DFT results

| crystal | system | functional | remark | r(Si···H) of the scissile bond in the transition structure [Å] | imaginary frequency of the transition state (magnitude, rigid slab) [cm⁻¹] | net Bader charge on the adsorbate in the activated complex [e] | ZPE correction to the forward barrier [eV] |
|---|---|---|---|---|---|---|---|
| surface reaction Si3H8_ad → SiH3SiHSiH3_ad + H_ad on Si-terminated MoSi2(112) (tetragonal phase) in the presence of 14.5 coadsorbed F per nm² | 1.24 nm² cell | rev-vdW-DF2 | the layer has a lower arrangement that the search missed; the surface itself rearranges; counts from the reactant's rearranged layer; may include a further rebuilding of the surface | 2.10 | 772 | -0.12 | -0.03 |
| SiH3N(CH3)2* → SiH2N(CH3)2* + H* on Si-terminated tetragonal WSi2(112) with 14.5 preadsorbed Si atoms/nm² | 1.24 nm² cell | rev-vdW-DF2 | the search may have missed a lower arrangement of the layer | 1.69 | 561 | -0.37 | -0.11 |
| the reaction Si3H8* → SiH3SiHSiH3* + H* on Co/Si-terminated CoSi(100) precovered with 4.3 PF3 per nm² | 1.17 nm² cell | rev-vdW-DF2 | further bonds break past the saddle | 1.86 | 752 | -0.05 | -0.04 |